crystal	case	method	number of vacant O sites left	number of vacant Si sites left	number of atoms left out of place (interstitial, shifted or on another element's site)	number of atoms that took a like atom's site	final distance of the struck atom from its site [Å]
silicon(IV) oxide	Si recoil, α-quartz type, PKA coordinated by 4 O, 180-atom supercell, 0 K, recoil direction [-0.06 -0.94 1 0.29], 48° from the direction to a bonded neighbor, impact parameter 1.2 Å with the O atom 1.1 Å ahead, PKA energy 35.7 eV, single trajectory	r2SCAN molecular dynamics	0.00	1	7	0.00	2.7